Q: What does MS0 give for substitutional Cu on the Co site in Ni2PtCo in I4/mmm (1 in 8) (remark: doubtful: the cells may be in different spin or electronic states, so their differences needn't come from the stated change)?
A: The DOS near EF (about ±0.4 eV) is 0.598 states/eV per atom, the spin polarisation near the Fermi level is -45.10 %, the total spin magnetic moment of the cell is 30.45 μ_B and the highest spin magnetic moment among all atomic sites is 2.117 μ_B.

Task: estimate the WC result for a neutral Si-on-Se antisite (site 2 of 2) in Sc4SiSe3 in I4/mmm (32-atom cell).
Answer: DOS near EF (about ±0.4 eV) 0.358 states/eV per atom

Task: estimate the MS1 result for InAgSTe in Cc (remark: doubtful: it includes the strain energy of another functional's geometry).
Answer: formation enthalpy -0.34 eV per atom

Task: estimate the r2SCAN+rVV10 result for a (010) slab of Co2RhSc3Ge3 in Amm2 (16.6 Å film).
Answer: DOS near EF (about ±0.2 eV) 0.649 states/eV per atom